Task: estimate the rev-vdW-DF2 result for Ti adsorbed on free-standing single-layer 2H-MoS₂.
Answer: favoured charge state q for E_F in the middle of the gap 0.00 e

Q: What does r²SCAN give for a Ga atom (neighbours O at 1.85, 1.85 and 1.88 Å; H at 1.64 Å; nearest metal Ga at 3.03 Å; 1.64 Å from the defect) at an O vacancy holding two H (charge +2; as one H on metal and a hydroxyl; the missing O was bonded to 1 In, 1 Ga and 1 Zn; nearest metals Ga at 1.8 Å, In at 2.1 Å, Zn at 2.6 Å, Ga at 3.1 Å and Zn at 3.8 Å) in a-InGaZnO₄ (low density, 4.75 g/cc) (remark: such values missed their lab check; a learned potential made the glass)?
A: The ⁷¹Ga QCC (C_Q) is 10.9 MHz and the quadrupole asymmetry parameter η is 0.55.